{"formula": "diffusion of the interstitial O in bulk CsCl-type RhAl", "xc": "GGA-PBEsol", "remark": "not checked against measurements", "E_mig [eV]": 0.26}
{"formula": "hexagonal zirconium", "sg": "P63/mmc", "case": "vacancy-assisted cobalt migration, Zr-site substitutional–vacancy pair, vacancy also on the Zr site", "xc": "RPBE on r2SCAN geometries", "remark": "not checked against measurements; a lower path may be missing", "migration barrier in all three dimensions [eV]": 0.69, "peak energy of the highest impurity–vacancy exchange step, measured from the most strongly bound impurity–vacancy pair [eV]": 0.69}